DFT results

Calculations on the reaction Al-N-H* + SiH2I2 → Al-N-SiH2I* + HI (next cycle's ligand exchange; following N-H* + AlMe3 → N-AlMe2* + CH4 and then N-AlMe2* + NH3 → N-AlMe(NH2)* + CH4 and then N-AlMe(NH2)* + NH3 → N-Al(NH2)2* + CH4; the grafted Al is bonded to one N and two NH2 of the surface) on β-Si₃N₄(0001) surface with 6.0 NH₂/nm² and 6.0 NH/nm² (1.50 nm² supercell) with r²SCAN+rVV10 (remark: the saddle covers only a later part of the step) yield a Si-N distance at the transition state (a bond that the reaction forms) of 1.76 Å, a N-H distance at the transition state (a bond that the reaction breaks) of 1.25 Å, a Si-I distance at the transition state (a bond that the reaction breaks) of 4.00 Å and a lower bound on the transition state's imaginary frequency of 728 cm-1.